{"formula": "monoclinic ScBaRbSi3O9", "sg": "No. 14", "case": "Al_Si center, Wyckoff 4e, fractional coordinates (0.25, 0.75, 0.82), defect formation energy minimized over allowed chemical potentials", "xc": "r2SCAN with HSE06 band edges", "remark": "further charges may be stable", "formation energy in the 0 charge state with the Fermi level at the valence band maximum [eV]": 1.93, "formation energy in the -1 charge state with the Fermi level at the valence band maximum [eV]": 3.80}
{"formula": "rhombohedral zirconium nitride bromide", "sg": "No. 166", "case": "Zr_i center, in the growth limit that most favours this defect", "xc": "r2SCAN+rVV10 with HSE06 band edges", "remark": "further charges may be stable", "formation energy in the +4 charge state with the Fermi level at the valence band maximum [eV]": -4.00, "formation energy in the +3 charge state with the Fermi level at the valence band maximum [eV]": -3.12, "formation energy in the +2 charge state with the Fermi level at the valence band maximum [eV]": -1.11}